First-principles data

ωB97X-D3(BJ) predicts that gaseous CHFBrI⁺ (doublet, rearranged, cation of: bromofluoroiodomethane) has an integrated spin density on the H atom (Hirshfeld partitioning) of 0.00, an integrated spin density on the F atom (Hirshfeld partitioning) of 0.00, an integrated spin density on the Br atom (Hirshfeld partitioning) of 0.34 and an integrated spin density on the I atom (Hirshfeld partitioning) of 0.65.